When orthorhombic MnFe$_3$Co$_2$Pd$_4$ [Pmm2] is calculated with DFT (PBEsol) (remark: doubtful: a reported test of magnetic order or of stability may not show what is said of it), the net magnetic moment μ is 1.03 Bohr magnetons per atom.
When orthorhombic ordered AuIn$_{0.25}$Ga$_{0.25}$Al$_{0.5}$S$_2$ [Amm2] is calculated with M06-HF, the calculated minimum direct band gap is 6.411 eV and the median photon energy of the optical transitions is 11.83 eV.
We ran DFT (r2SCAN) on H4CoNBr3 [P63] and found that its formation enthalpy is -0.66 eV atom⁻¹.
We ran rev-vdW-DF2 on hexagonal Au$_2$InGa$_2$ [P6$_3$/mmc] (uniaxial strain ε = +1% along [0001]) and found that its calculated E$_g$ is 0.00 eV.
When tetragonal CeRuSbO [P4/nmm] (cell parameters taken from CeRuAsO) is calculated with r²SCAN+SOC, the net magnetic moment μ is 0.18 Bohr magnetons per atom.
When tetragonal HfPd$_8$ [I4/mmm] (+3% strain along the [001] axis, no transverse cell relaxation) is calculated with WC, the density of states N(E) averaged over approximately E$_F$ ± 0.2 eV is 0.993 states/eV per atom.
We ran DFT (r2SCAN) on tetragonal Ta$_2$Ge [I4/mcm] and found that its unit-cell edge length a is 6.191 Å, its c-axis lattice parameter is 5.239 Å, its ρ$_{calc}$ is 14.37 g/cc and its mean NN distance is 2.651 Å.
We ran MACE-MPA-0 (machine-learned potential) on orthorhombic TiNiAl$_4$ [F222] and found that its lowest q = 0 optical phonon frequency ν$_{opt}$ (minus sign if imaginary) is -59.25 1/cm.
When monoclinic PbTiAs$_2$O$_8$ [C2/m] (under biaxial strain of +1.5% in the (010) plane) is calculated with hybrid DFT (HSE06), the unit-cell edge length a is 8.492 Å, the lattice parameter b is 5.425 Å, the c-axis lattice parameter is 7.613 Å, the ρ$_{calc}$ is 5.050 g/cc, the mean NN distance is 1.776 Å and the shortest O–neighbor distance in the first coordination shell is 1.660 Å.
We ran DFT (PBEsol) on Pt2FeNi2Si2 [C2/m] (spins parallel) and found that its unit-cell edge length a is 8.053 Å, its lattice parameter b is 3.701 Å, its c-axis lattice parameter is 6.068 Å, its ρ$_{calc}$ is 11.95 g/cc and its mean NN distance is 2.358 Å.
We ran PET-MAD-S 1.6 (machine-learned potential) on orthorhombic PdPb [Cmcm] and found that its B$_0$ is 78 GPa.
When Y6ScInN8 [P2/m] (-1% biaxial strain in the (100) plane) is calculated with DFT (r2SCAN), the calculated E$_g$ is 0.88 eV.
We ran DFT (r2SCAN) on monoclinic ordered Ge$_{0.75}$Si$_{0.25}$ [C2/m] (uniaxial strain ε = +1.5% along [100]) and found that its unit-cell edge length a is 26.38 Å, its lattice parameter b is 3.961 Å, its c-axis lattice parameter is 6.853 Å, its ρ$_{calc}$ is 4.581 g/cc, its mean NN distance is 2.418 Å and its shortest Si–neighbor distance in the first coordination shell is 2.379 Å.
When Pt7Pd2 [P-62m] is calculated with hybrid DFT (HSE06) (remark: without LO-TO splitting), the highest phonon wavenumber at q = 0 (without LO–TO splitting) is 190 1/cm.
We ran DFT (r2SCAN) on tetragonal Ca$_2$VO$_4$ [I4/mmm] and found that its formation enthalpy is -3.06 eV atom⁻¹.
When tetragonal VAs$_2$ [I4/mmm] is calculated with hybrid DFT (HSE06), the Debye temperature from elastic constants is 434.0 K.
When monoclinic Zr$_3$Ta$_5$N$_6$ [C2/m] is calculated with PET-OMat-S (machine-learned potential), the G$_H$ is 113.1 GPa, the E$_{VRH}$ is 294.3 GPa, the polycrystalline Poisson's ratio ν (Hill average) is 0.301, the longitudinal sound velocity v$_l$ (polycrystalline) is 5.799 km/s, the speed of sound (shear waves, polycrystal) is 3.095 km/s and the Debye temperature from elastic constants is 441.4 K.
We ran DFT-LDA on monoclinic CH$_7$N$_7$O$_4$ [Pc] (under an applied pressure of 4.5 GPa) and found that its calculated E$_g$ is 1.53 eV.
When tetragonal Mn$_2$Cu$_9$Sb [P4/mmm] (under an applied pressure of 4.5 GPa) is calculated with PBEsol+SOC, the calculated E$_g$ is 0.00 eV.
When rhombohedral ZrSHCl [R3m] is calculated with rVV10, the elastic stiffness constant C$_{13}$ is 10.21 GPa, the elastic stiffness constant C$_{33}$ is 45.62 GPa, the elastic stiffness constant C$_{44}$ is 8.69 GPa and the polycrystalline Poisson's ratio ν (Hill average) is 0.265.
When trigonal Nb$_3$MoCu$_2$Al$_6$ [P3m1] is calculated with SevenNet-0 (machine-learned potential), the atomic volume is 15.1 Å3/atom.
When tetragonal CrAl$_3$ [I4/mmm] (uniaxial strain ε = +2% along [001]) is calculated with DFT (r2SCAN) (remark: not the ground state), the net magnetic moment μ is 0.65 Bohr magnetons per atom.
When monoclinic Nb$_3$Co$_2$Rh [Cm] (under an applied pressure of 12 GPa) is calculated with vdW-DF-C09, the density of states N(E) averaged over approximately E$_F$ ± 0.4 eV is 1.027 states/eV per atom.
When CH3SiNO [Pnma] is calculated with r²SCAN+rVV10, the atomic volume is 12.0 Å3/atom.
When orthorhombic Hf$_2$WC$_2$N [Imm2] is calculated with PET-MAD-S 1.6 (machine-learned potential), the lowest q = 0 optical phonon frequency ν$_{opt}$ (minus sign if imaginary) is 100.6 1/cm.
We ran MACE-MPA-0 (machine-learned potential) on rhombohedral BaCoS$_2$O$_8$ [R$\bar{3}$] and found that its G$_H$ is 25.35 GPa, its E$_{VRH}$ is 64.20 GPa, its elastic stiffness constant C$_{11}$ is 103.8 GPa, its elastic stiffness constant C$_{12}$ is 34.61 GPa, its elastic stiffness constant C$_{13}$ is 32.48 GPa and its elastic stiffness constant C$_{33}$ is 44.24 GPa.
We ran DFT (r2SCAN) on tetragonal AgNi$_2$VS$_4$ [P$\bar{4}$2m] and found that its density of states N(E) averaged over approximately E$_F$ ± 0.2 eV is 0.551 states/eV per atom, its spin polarisation of the electronic states near the Fermi level is -94.59 % and its maximum local spin moment is 0.710 μ_B.
We ran DFT (r2SCAN) on Ta5Ga3 [I4/mcm] (-0.8% biaxial strain in the (110) plane) and found that its atomic volume is 16.4 Å3/atom.
When Sc2Ti2O7 [Fd-3m] is calculated with HSE12s, the calculated minimum direct band gap is 4.415 eV.
We ran DFT (r2SCAN) on orthorhombic Sc$_3$GaO [Pmmm] and found that its density of states N(E) averaged over approximately E$_F$ ± 0.2 eV is 0.502 states/eV per atom and its total-energy difference E − E_Pm$\bar{3}$m is 93.95 meV per atom.
When orthorhombic ZnHF [Pmn2$_1$] (cell parameters taken from MgHF) is calculated with GW (G0W0 from PBE), the photon energy at which the absorption coefficient reaches 10 μm⁻¹ is 4.706 eV, the optical reflectance for 589 nm light is 9.958 %, the n(589 nm) is 1.922, the optical extinction coefficient at a wavelength of 589 nm is 0.000, the n(193 nm) is 1.391 and the optical extinction coefficient at a wavelength of 193 nm is 0.880.
When TiTaMn4 [F-43m] is calculated with SOGGA, the formation enthalpy is -0.29 eV atom⁻¹.